Simulation summary

ordered NiGe0.125Si0.875 (space group R3, #146) by DFT-PBEsol -> density 6.754 g/cm³, mean distance to the nearest neighbour 2.353 Å, lattice constant a 6.346 Å, lattice constant c 15.62 Å, mean distance from the Ni site to its 13 nearest neighbours 2.575 Å
CuPtMn2 (space group F-43m) by DFT-PBEsol (remark: not the ground state) -> density 11.57 g/cm³, mean distance to the nearest neighbour 2.580 Å, lattice constant a 5.958 Å, mean distance from the Cu site to its 8 nearest neighbours 2.580 Å
Hg6PBi (space group P-6m2, #187) by PBE+D3(BJ) -> density 12.56 g/cm³, mean distance to the nearest neighbour 3.065 Å, lattice constant a 6.193 Å, lattice constant c 5.746 Å, mean distance from the Bi site to its 6 nearest neighbours 3.097 Å
MgAl2ZrO6 (magnesium aluminum zirconium oxide) (space group R32, #155) by DFT-PBE -> density 4.558 g/cm³, mean distance to the nearest neighbour 1.924 Å, lattice constant a 5.147 Å, lattice constant c 12.65 Å, mean distance from the Mg site to its 3 nearest neighbours 2.013 Å
RuCoAl2 (space group P4mm) by DFT-PBE -> density 6.990 g/cm³, mean distance to the nearest neighbour 2.535 Å, lattice constant a 2.944 Å, lattice constant c 17.60 Å, mean distance from the Co site to its 14 nearest neighbours 2.692 Å
NaBH4 (space group Cmcm, #63) by DFT-PBEsol -> density 1.091 g/cm³, mean distance to the nearest neighbour 1.398 Å, lattice constant a 6.180 Å, lattice constant b 5.798 Å, lattice constant c 6.429 Å, mean distance from the H site to its first shell of neighbours 1.228 Å; vs measured: NaBH4 (Fm-3m): density 1074 kg/m³ (298 K)
ordered Sc0.75Al0.25N (space group Cm, #8) by DFT-r2SCAN -> density 3.590 g/cm³, mean distance to the nearest neighbour 2.050 Å, lattice constant a 10.90 Å, lattice constant b 3.587 Å, lattice constant c 6.333 Å, β of the conventional cell 125.5 °
LaVGe4 (lanthanum vanadium germanide) (space group F222, #22) by DFT-PBEsol -> density 7.004 g/cm³, mean distance to the nearest neighbour 2.760 Å, lattice constant a 5.406 Å, lattice constant b 8.925 Å, lattice constant c 9.442 Å, mean distance from the La site to its 10 nearest neighbours 2.974 Å
SnHfGe2 (tin hafnium germanide) (space group R3m, #160) by DFT-PBE -> density 6.226 g/cm³, mean distance to the nearest neighbour 2.670 Å, lattice constant a 4.346 Å, lattice constant c 21.64 Å, mean distance from the Hf site to its 4 nearest neighbours 2.661 Å
BiSbSe3 (space group R3m, #160) by PBE+D3(BJ) -> density 6.928 g/cm³, mean distance to the nearest neighbour 2.865 Å, lattice constant a 4.085 Å, lattice constant c 28.24 Å, mean distance from the Se site to its first shell of neighbours 2.929 Å
Al-Ta-Ru-Co compound AlTaRuCo5 (space group Pmm2, #25) by DFT-PBEsol -> density 10.77 g/cm³, mean distance to the nearest neighbour 2.488 Å, lattice constant a 3.622 Å, lattice constant b 3.629 Å, lattice constant c 7.080 Å, mean distance from the Al site to its 12 nearest neighbours 2.517 Å
PbS (space group P63mc) by rev-vdW-DF2 -> density 7.349 g/cm³, mean distance to the nearest neighbour 2.901 Å, lattice constant a 4.103 Å, lattice constant c 7.415 Å, shortest distance from Pb to another atom 2.901 Å; vs measured: PbS (cubic, Fm-3m): density 7.6 g/cm³ (298 K)